HSE06 run on CuGaMgSe₃ (Cm) finished: mean distance from the Cu site to its 4 nearest neighbours = 2.447 Å
r²SCAN run on Sr2CuIn3 (Cm) finished: mean distance from the Cu site to its 4 nearest neighbours = 2.788 Å